{"compound": "MeCpH adsorbed on Ru(0001)", "system": "MeCpH: 1-methylcyclopentadiene", "method": "rev-vdW-DF2", "remark": "this method missed its lab check", "adsorption energy, with more negative values meaning stronger binding [eV]": -2.40, "formation energy relative to CH4(g) and H2(g) [eV]": 4.07}